| crystal | symmetry | case | functional | result |
|---|---|---|---|---|
| orthorhombic Bi2SiO5 | Cmc21 | - | DFT-r2SCAN | ρ_calc 7.82 g/cm3; energy above the convex hull of competing phases 11 meV atom⁻¹; atomization energy per atom 4.89 eV per atom |
| tetragonal GaZn2CuTe4 | I-42m | - | a fit to the RPA's screening (on r²SCAN's bands) | screening parameter μ 1.17 Å⁻¹ |
| cubic GaAcO3 | Pm-3m | - | DFT-r2SCAN | modulus of elasticity in shear 113 GPa; Young's modulus E 283 GPa |
| Mg3ZnSe4 | P-43m | - | DFT-r2SCAN | modulus of elasticity in shear 20 GPa; Young's modulus E 53 GPa |
| hexagonal Ta2MgBa3O9 | P63/mmc | temperature: 300 | DFT-r2SCAN | lattice thermal conductivity κL in the c direction at room temperature from the phonon BTE with the r2SCAN functional 3.19 W/mK |
| CuInF6 | R-3 | - | r²SCAN+U | modulus of elasticity in shear 34 GPa; Young's modulus E 78 GPa |
| tetragonal Cu2SrO2 | I41/amd | temperature: 300 | DFT-HSE06 | lattice contribution to the thermal conductivity at room temperature, maximum over all directions (Boltzmann transport, HSE06) 2.45 W/mK; isotopically pure mean κL at room temperature (HSE06, BTE) 2.31 W/mK; 4ph share of the total scattering rate of heat-carrying phonons at room temperature (HSE06 phonon BTE) 20.0 %; phonon mean free path at which the normalized cumulative κL reaches 0.5 (BTE with HSE06, T = 300 K) 11.5 nm; lattice thermal conductivity κa at room temperature (Boltzmann transport, HSE06 hybrid functional) 2.22 W/mK; κ_lat along the b axis at room temperature from the phonon Boltzmann equation in HSE06 2.22 W/mK |
| orthorhombic InCd2AgS4 | Pmn21 | temperature: 600, bands: hse06, carriers: holes, doping: 19 | phonons at Γ and the response to a field (r²SCAN+rVV10) | AMSET input static dielectric constant ε0 8.9; effective PO phonon energy ħω_PO 35 meV |
| HfNbPt6 | P63/mmc | - | DFT-r2SCAN | net magnetic moment μ 0.00 μ_B/atom |
| cubic Co4MnHf (311) | F-43m | - | DFT-r2SCAN | surface energy γ 2.51 J m⁻² |
| tetragonal BeCd3Se4 | I-42m | - | DFT-r2SCAN | ρ_calc 5.42 g/cm3; energy above the convex hull of competing phases 24 meV atom⁻¹; atomization energy per atom 2.92 eV per atom |
| pyrite-type CdSe2 | - | - | r²SCAN's bands fitted to HSE06's (with spin-orbit coupling) | Eg used (HSE06+SOC) 1.46 eV |
| cubic HgAgY2 | Fm-3m | - | DFT-r2SCAN | bulk elastic modulus 74 GPa |
| tetragonal Ni5Fe7 | P4/mmm | - | DFT-r2SCAN | imaginary part of the interband dielectric function averaged over 800–2500 nm 15.4; mean absorption cross section per unit volume of a small sphere in water at wavelengths from 700 to 1350 nm 5.6 μm² per μm³; mean absorption cross section per unit volume of a small sphere in water at wavelengths from 400 to 700 nm 13.8 μm² per μm³ |
| orthorhombic Hf3As2 (001) | Pnma | - | DFT-r2SCAN | work function 3.74 eV |
| GaAlSnTe | Cc | - | r²SCAN+rVV10 | ρ_calc 4.78 g/cm3; energy above the convex hull of competing phases 66 meV atom⁻¹; atomization energy per atom 3.34 eV per atom |
| hexagonal AlTe | P-6m2 | - | DD-r²SCANH with spin-orbit coupling | theoretical energy gap 2.01 eV |
| chalcopyrite BeSiAs2 | - | - | r²SCAN+rVV10 with the gap of HSE06, with independent particles | n_max at 1550 nm 3.09 |
| kappa-phase Mo4Zr9O3 | - | - | DFT-r2SCAN | Λ50 at room temperature (phonon BTE, r2SCAN) 67.1 nm; four-phonon scattering fraction for heat-carrying modes at room temperature from the Boltzmann transport equation with r2SCAN 1.8 % |
| beta-Nb2C (2-1-12) | - | - | DFT-r2SCAN | surface energy γ 3.02 J m⁻² |
| tetragonal AlYCaO4 | I4mm | - | DFT-r2SCAN | V/N 11.2 A^3/atom |
| cubic Ti4CN3 | Pm-3m | - | anisotropic Eliashberg theory in r²SCAN | superconducting transition temperature from anisotropic Eliashberg theory with the r2SCAN functional 6.2 K |
| CaZr2Ir2 | I4/mmm | - | DFT-r2SCAN | V/N 19.9 A^3/atom |
| hexagonal GaTi4C3 | P63/mmc | - | r²SCAN, quasi-harmonic to first order | direction-averaged linear expansion coefficient αL(300 K) computed with the r2SCAN functional 6.6 10⁻⁶/K; r2SCAN average linear TEC in the range 300–1000 K 7.89 10⁻⁶/K; r2SCAN Grüneisen parameter γ at room temperature 1.38; constant-volume thermal pressure coefficient at room temperature from the r2SCAN functional 3.56 MPa/K |
| monoclinic VB2O4 | P21/c | - | r²SCAN+U+rVV10 | net magnetic moment μ 0.00 μ_B/atom |
| rhombohedral SnP2S6 | R3 | - | r²SCAN+rVV10 | V/N 22.6 A^3/atom |
| tetragonal Sc2GeSe | I41/amd | - | r²SCAN+rVV10 | formation energy from the elements -1.45 eV per atom |
| MoSi2-type CuHf2 (100) | I4/mmm | - | DFT-r2SCAN | surface energy γ 2.25 J m⁻² |
| orthorhombic RhLaS3 | Pnma | - | r²SCAN+rVV10 | phonon thermal conductivity κph in the direction where it is highest, from the Boltzmann equation with r2SCAN at room temperature 12.42 W/mK |
| tetragonal Sn2TiO4 | P42/mbc | - | r²SCAN with the gap of HSE06, with independent particles | largest principal refractive index in the long-wavelength limit 2.47; single-oscillator energy E0 5.2 eV |
| La3FeO6 | Cmc21 | - | DFT-r2SCAN | modulus of elasticity in shear 46 GPa; Young's modulus E 124 GPa |
| orthorhombic AuSi | Imma | - | r²SCAN+rVV10 | ρ_calc 9.57 g/cm3; energy above the convex hull of competing phases 120 meV atom⁻¹; atomization energy per atom 4.20 eV per atom; total DOS at the Fermi energy 0.203 per eV per atom |